Simulation summary

Q: What does rev-vdW-DF2 give for atomic F adsorbed on Mo(110) precovered with 7.1 F per nm² (1.12 nm² cell) (remark: the layer rearranges into a higher form than its reference, and a lower one may exist)?
A: The shortest F-Mo distance (adsorbate F, surface Mo) is 2.09 angstrom.

Task: estimate the r2SCAN+rVV10 result for atomic F adsorbed on bare β-Mo2N(001) (coverage 0.69 per nm²) (remark: the surface is metastable, as it has a lower form; a bond of the surface opens).
Answer: shortest adsorbate–surface F–Mo distance 1.92 angstrom